Within MACE-MPA-0 (machine-learned potential), a neutral Ti antisite on the Al site (Ti(Al)) (site 5 of 5) in TiCuAl4 (space group Cmmm, No. 65) (24-atom cell, μi = μi(pure element)) is found to have a defect formation enthalpy ΔHf of 0.8 eV.
A neutral Al vacancy (site 2 of 3) in GaAlAs2 (space group P3m1) (48-atom cell, from the pure elements) was studied in PET-OMat-S (machine-learned potential), where its defect formation enthalpy ΔHf equals 3.4 eV.
The neutral Pb vacancy (V(Pb)) (site 3 of 3) in ordered PbS0.6Se0.4 (space group C2/m, No. 12) (30-atom cell, μi = μi(pure element)) was studied in DFT-PBE (remark: doubtful: it includes the strain energy of another functional's geometry), where its defect formation enthalpy ΔHf equals 2.1 eV.
A neutral Sr vacancy in Sr2Sc2CAs2 (space group P-6m2) (28-atom cell, from the pure elements) was studied in DFT (LDA) (remark: doubtful: it includes the strain energy of another functional's geometry), where its defect formation enthalpy ΔHf equals 2.9 eV.
Within PET-MAD-S 1.6 (machine-learned potential), the neutral C vacancy (V(C)) in TiHfCN (space group R3m, No. 160) (28-atom cell, μi = μi(pure element)) is found to have a defect formation enthalpy ΔHf of 2.0 eV.
The neutral Cu vacancy (V(Cu)) in YCu2 (space group Imma, No. 74) (24-atom host supercell, Y-rich regime) was studied in DFT-r2SCAN (remark: doubtful: it includes the strain energy of another functional's geometry), where its defect formation enthalpy ΔHf equals 0.6 eV.
The neutral Te vacancy (V(Te)) in 2H-MoTe2 (24-atom host supercell, Mo-rich regime) was studied in MACE-MPA-0 (machine-learned potential) (remark: doubtful: it includes the strain energy of another functional's geometry), where its defect formation enthalpy ΔHf equals 1.8 eV.
Within DFT-PBE, the neutral Hg vacancy (V(Hg)) in ordered Mg0.5Hg0.5S (space group R3m, No. 160) (28-atom cell, μi = μi(pure element)) is found to have a defect formation enthalpy ΔHf of 2.7 eV.
Within DFT-PBEsol, the neutral O vacancy (V(O)) (site 4 of 8) in ordered Mg0.25Zn0.75O (space group P3m1, No. 156) (48-atom cell, μi = μi(pure element)) is found to have a defect formation enthalpy ΔHf of 5.4 eV.
Within DFT-r2SCAN, the neutral Si vacancy (V(Si)) (site 3 of 5) in ordered Si0.5Ge0.5 (space group Cm, No. 8) (30-atom host supercell, Ge-rich regime) (remark: doubtful: it includes the strain energy of another functional's geometry) is found to have a defect formation enthalpy ΔHf of 3.4 eV.
The neutral Se vacancy (V(Se)) in ZnCr2Se4 (space group Fd-3m, No. 227) (28-atom cell, μi = μi(pure element)) was studied in DFT-r2SCAN, where its defect formation enthalpy ΔHf equals 3.2 eV.
Within DFT-r2SCAN, a neutral Sb antisite on the As site (Sb(As)) (site 4 of 5) in In4Al2As5Sb (space group Cm, No. 8) (36-atom cell, μi = μi(pure element)) is found to have a defect formation enthalpy ΔHf of 0.6 eV.
A neutral Te vacancy (site 3 of 4) in W3MoS4Te4 (space group P3m1) (36-atom cell, from the pure elements) was studied in PET-OMat-S (machine-learned potential) (remark: doubtful: it includes the strain energy of another functional's geometry), where its defect formation enthalpy ΔHf equals 1.9 eV.
A neutral F interstitial (F(i)) in In2AlN3 (space group P3m1, No. 156) (36-atom cell, μi = μi(pure element)) was studied in DFT-PBEsol (remark: doubtful: it includes the strain energy of another functional's geometry), where its defect formation enthalpy ΔHf equals -1.4 eV.
Within SCAN, a neutral S interstitial in Al2SeS (space group P-6m2) (under +1.5% of biaxial strain in the (0001) plane (on the ordered crystal's own axes), 32-atom cell, from the pure elements) (remark: doubtful: it includes the strain energy of another functional's geometry) is found to have a defect formation enthalpy ΔHf of -0.9 eV.
The neutral P vacancy (V(P)) (next to 3 Ga and 1 P) in ordered Ga0.5Al0.5P (space group R3m, No. 160) (28-atom cell, μi = μi(pure element)) was studied in DFT-PBEsol, where its defect formation enthalpy ΔHf equals 2.4 eV.
A neutral Si antisite on the Sn site (Si(Sn)) in ordered Sn0.25Si0.75 (space group Cmcm, No. 63) (32-atom host supercell, Si-rich regime) was studied in DFT-r2SCAN, where its defect formation enthalpy ΔHf equals 0.3 eV.
Within DFT-PBEsol, a neutral P vacancy (site 3 of 5) in InGa4P5 (space group Cm) (30-atom cell, from the pure elements) (remark: doubtful) is found to have a defect formation enthalpy ΔHf of 3.3 eV.
Within PET-OMat-S (machine-learned potential), the neutral S vacancy (V(S)) (site 3 of 4) in Li4GeSiS6 (space group Cm, No. 8) (36-atom cell, μi = μi(pure element)) is found to have a defect formation enthalpy ΔHf of 2.5 eV.
Within DFT-PBEsol, a neutral C interstitial (C(i)) in CuAl7 (space group P2/m, No. 10) (32-atom host supercell, Al-rich regime) is found to have a defect formation enthalpy ΔHf of 1.4 eV.
Within DFT-PBEsol, a neutral F vacancy (site 2 of 3) in Na4LiF5 (space group R-3m) (30-atom cell, from the pure elements) is found to have a defect formation enthalpy ΔHf of 6.5 eV.
Within DFT-r2SCAN, a neutral O vacancy in IrO2 (space group P42/mnm) (24-atom cell, O-rich) is found to have a defect formation enthalpy ΔHf of 3.7 eV.
Within PET-OMat-S (machine-learned potential), the neutral Si vacancy (V(Si)) in TiPtSi (space group Pnma, No. 62) (24-atom cell, μi = μi(pure element)) is found to have a defect formation enthalpy ΔHf of 2.5 eV.
The neutral In vacancy (V(In)) (site 2 of 2) in gamma-InSe (28-atom host supercell, In-rich regime) was studied in PBE+D3 (remark: doubtful: it includes the strain energy of another functional's geometry), where its defect formation enthalpy ΔHf equals 2.3 eV.